According to r2SCAN+rVV10 shifted to the HSE06 gap, Al(C₄O₄)(OH)·3H₂O [P1̄] has a refractive index at 589 nm (at 28° from a) of 1.47, a refractive index at 589 nm (at 52° from b) of 1.86 and a refractive index at 589 nm (at 18° from c) of 1.88.
At the r2SCAN shifted to the HSE06 gap level, Er₂Na₃PuS₆ [C2/m] shows a refractive index at 589 nm (nearly perpendicular to the ab plane) of 2.10, a refractive index at 589 nm (at 5° from a) of 2.27 and a refractive index at 589 nm (at 3° from b) of 2.27.